Calculated properties

| Crystal | Space group | System | Functional | Remark | Result |
|---|---|---|---|---|---|
| Sb₂ScAlO₆ | R3m | - | GGA-PBEsol | - | bulk modulus B0 99 GPa |
| Co₂PtNiAl₂ | P4mm | - | BEEF-vdW | - | DOS within ~0.2 eV of EF 0.828 states/eV per atom; spin polarization ratio near the Fermi energy -42.80 %; Hill-averaged shear modulus GH 84.22 GPa; VRH Young's modulus 218.0 GPa; single-crystal elastic constant C11 257.7 GPa; single-crystal elastic constant C12 120.6 GPa |
| α-WCl₆ | - | 4 GPa | rVV10 | - | softest optical mode frequency at q = 0 (negative if unstable) 103.1 cm⁻¹ |
| Pt₂CuIn | I4/mmm | - | r²SCAN | - | heat of formation -0.44 eV atom⁻¹ |
| Pb₄S₆SeTe | R3m | - | GGA-PBEsol | without LO-TO splitting | highest Γ-point phonon frequency 324 cm⁻¹ |
| Ba₂Ca₈ZnCd | I4/mmm | - | HSE12s | - | mean atomic volume 42.0 A^3/atom |
| MgMn₂Zn₄O₇ | R3m | - | PBEsol+DMFT | not the ground state | theoretical band gap 1.99 eV |
| SiGe | Imm2 | -1.6% (001) biaxial strain | GFN1-xTB (tight binding) | - | strain energy 4.778 meV/atom; avg. in-plane stress (+ = tension) -1.968 GPa |
| BaSrTi₂N₄ | I4̄ | - | r2SCAN+D3(BJ)-ATM | - | static dielectric constant κ 18.5 |
| AlTe | R3m | 4 GPa | r2SCAN+D3(BJ) | without LO-TO splitting | highest Γ-point phonon frequency 471 cm⁻¹ |
| CuTaSn | P6₃/mmc | - | r²SCAN | - | DOS within ~0.2 eV of EF 0.788 states/eV per atom; Drude plasma energy ħω_p averaged over directions 3.846 eV; Drude ħω_p (ab-plane component) 3.412 eV; unscreened plasma frequency along c 4.594 eV; ρ × λ (directional average) 13.07 10⁻¹⁶ Ω m²; in-plane ρλ product 14.47 10⁻¹⁶ Ω m² |
| ReVB₂ | Amm2 | - | PET-OMat-S (machine-learned potential) | - | bulk modulus B0 295 GPa |
| TiVCo2P2 | P-4m2 | - | GGA-PBEsol | - | DOS within ~0.2 eV of EF 0.767 states/eV per atom; spin polarization ratio near the Fermi energy 63.23 %; Hill-averaged shear modulus GH 97.16 GPa; VRH Young's modulus 251.6 GPa; single-crystal elastic constant C11 341.5 GPa; single-crystal elastic constant C12 124.8 GPa |
| Ta₂W₃IrAl₂ | P4mm | - | rSCAN | doubtful: it includes the strain energy of another functional's geometry | heat of formation -0.15 eV atom⁻¹ |
| B₂NP | Pmc2₁ | - | DFT-LDA | - | theoretical band gap 0.93 eV |
| dehydroxylated pyrophyllite (Al2Si4O11) | P-1 | -0.75% uniaxial strain along [010] | DD-r2SCANH | - | theoretical Eg (direct) 8.810 eV |
| In₂Ge₂ScGaS₆ | C2 | - | TM | doubtful: it includes the strain energy of another functional's geometry | heat of formation -0.66 eV atom⁻¹ |
| Pb₃ZnS₃Te | R3m | - | HSE | - | theoretical Eg (direct) 2.197 eV |
| In₄PN₂Sb | P4̄m2 | - | GGA-PBEsol | without LO-TO splitting | highest Γ-point phonon frequency 442 cm⁻¹ |
| Tl₂PbBr₂I₂ | C2/m | - | GGA-PBEsol | - | Hill-averaged shear modulus GH 6.07 GPa; VRH Young's modulus 16.26 GPa; highest Gamma-point phonon wavenumber of the calculated cell 118.9 cm⁻¹; ν_VRH 0.339; longitudinal sound velocity vl (polycrystalline) 1.947 km s⁻¹; polycrystalline shear wave velocity 0.962 km s⁻¹ |
| CaMg3AsSe2Cl | Immm | - | r²SCAN | - | heat of formation -1.50 eV atom⁻¹ |
| FeRh3Al2 | P4/mmm | +3% uniaxial strain along [100] | GGA-PBEsol | - | softest optical mode frequency at q = 0 (negative if unstable) 115.5 cm⁻¹ |
| Ag2ZnSnTe4 | I-4 | +0.75% biaxial strain in the (001) plane | SOGGA | - | mean atomic volume 30.9 A^3/atom |
| Cs₃TaO₂S₂ | Imm2 | 2 GPa | r2SCAN+D3(BJ) | - | softest optical mode frequency at q = 0 (negative if unstable) -72.13 cm⁻¹; direction-averaged optical dielectric constant 3.214; mean long-wavelength refractive index 1.793 |